formula  symmetry  system  theory  remark  result
GaAl2BP4  P3m1  (11-20) surface plane, 3.7 Å thick  HSE06  -  ionisation energy 5.73 eV
Zn2ZrGe2  Cmcm  (001) surface plane, 7.6 Å thick  HSE06  -  work function φ 4.62 eV
NaBa3RuO6  R-3c  K_Ba defect, 1 out of 12  PBEsol  not the ground state  energy of substitution 3.06 eV
ordered In0.5Al0.5Te  R3m  (11-20) surface plane, 4.1 Å thick  PBEsol  -  electron affinity χ 4.63 eV
Y2ZrZn3  P-3m1  (10-10) surface plane, 8.4 Å thick  r2SCAN+SOC  -  work function φ 3.09 eV
CoPt3Ni2Al5Cd  C2/m  dopants close together  HISS  not the ground state; doubtful: it includes the strain energy of another functional's geometry  defect–defect interaction energy (negative if attractive) -0.029 eV
CrPd2Au6  C2/m  -  r2SCAN+rVV10  not the ground state  average DOS within approximately ±0.2 eV of the Fermi level 0.395 states/eV per atom; spin polarization near the Fermi level 24.77 %; largest atomic spin magnetic moment 3.824 Bohr magnetons
ordered Hf0.5Ti0.5Ni  -  (11-20) thin film, approximately 8 Å thick, indexed in the ordered unit cell, with Pt on the outermost Ni sites  optB88-vdW  -  average DOS within approximately ±0.2 eV of the Fermi level 0.913 states/eV per atom
Ra2SrPo3  P-3m1  (10-10) surface plane, 8.7 Å thick  HSE06  doubtful: it includes the strain energy of another functional's geometry  E_surf 0.54 J/m2
ZrV2Ga4  I4/mmm  (101) surface plane, 8.0 Å thick  HSE06  doubtful: it includes the strain energy of another functional's geometry  E_surf 1.67 J/m2
BeGePAs  I2_12_12_1  neutral Be_As defect, 64-atom simulation cell  r2SCAN  -  calculated E_LUMO − E_HOMO 0.143 eV
ThFe2Si2  I4/mmm  -  PBEsol  -  average DOS within approximately ±0.4 eV of the Fermi level 0.703 states/eV per atom
CaLa2In9  P4/mmm  neutral V_In defect (site 4 of 4), 24 atoms per supercell, pure elements as reference  HSE06  doubtful: it includes the strain energy of another functional's geometry  ΔE_f 1.11 eV
Pd8Au  I4/mmm  (100) surface plane, 12.4 Å thick  PET-MAD-S 1.6 (machine-learned potential)  -  E_surf 1.76 J/m2
Ge5Se6  C2/m  -  HSE06  doubtful: it includes the strain energy of another functional's geometry  ΔH_f -0.13 eV per atom
Hf4ZrSe8Te2  P3m1  neutral Se vacancy (site 5 of 8), 45-atom cell  v2-sregTM  -  average DOS within approximately ±0.4 eV of the Fermi level 0.299 states/eV per atom